Computed values

[MACE-MPA-0 (machine-learned potential)] RuIrCo₆ in Pmm2: GH = 115.9 GPa, Young's modulus E in the Hill approximation = 296.7 GPa, Poisson's ratio from the Hill-averaged bulk and shear moduli = 0.280, longitudinal wave speed cL in a polycrystal = 5.808 km s⁻¹, speed of sound (shear waves, polycrystal) = 3.212 km s⁻¹, Debye temperature (elastic) = 466.1 K
[PBEsol] Ba₃ScSn₂O₉ in P3̄m1: ΔHf = -2.6 eV/atom
[PBEsol] Nb₂WAl₁₂ in Cm: ΔHf = -0.2 eV/atom
[AM05] CV₂ in P3̄m1, +2% equibiaxial strain in (112̄0): electronic density of states near the Fermi level (within about 0.2 eV) = 0.517 states/eV per atom, ⟨vF⟩ = 2.070 10⁵ m/s